| Compound | Symmetry | Case | Method | Result |
|---|---|---|---|---|
| AlCuSe4Si | I-4, #82 | - | r2SCAN+rVV10 | shear modulus 27 GPa; Young's modulus 69 GPa |
| LuO4Y | Cm, #8 | - | an optimally tuned hybrid (PBE-based) | tuned share of exact exchange at short range 34.0 %; spread of the Wannier function that it's tuned on 1.97 Å² |
| Ba2O5Y2 | C2/m, #12 | - | HSE06 | calculated least direct gap 4.52 eV |
| BaPd2Sb2 | P4/nmm, #129 | neutral missing Sb atom, at the Sb-rich extreme | r²SCAN | defect formation energy 1.22 eV |